Formula, Space group, Functional, Remark, Result
NaGdSi₂N₄, "I-4, no. 82", "r2SCAN+U ΔSCF, scaled to measurement", -, estimated lowest 4f→5d absorption energy of Ce³⁺ 2.96 eV
(0001)-oriented Zr₈O₂N₇ surface, "R-3m, no. 166", r2SCAN, -, specific surface energy 0.15 J m⁻²
CoGeTeO₆, "P-42₁m, no. 113", r2SCAN+U, -, magnetic moment 0.00 Bohr magnetons per atom
Fe2Pt3Al, Pmmm, r2SCAN, -, modulus of rigidity 92 GPa; E 240 GPa
LaAl3C3, P-6m2, r2SCAN, -, mean atomic volume 13.3 Å3/atom
Sr24YSi7O8, Pm, r2SCAN+rVV10, the magnetic order is undecided, magnetic moment 0.12 Bohr magnetons per atom
Hf2VCo3, R-3m, r2SCAN, -, heat of formation -0.26 eV per atom
barium hafnium tin oxide (Ba₂HfSnO₆), "Fm-3m, no. 225", derived from a search for surface states (r2SCAN), -, bulk bandgap retention at the surface with a semilocal functional 53 %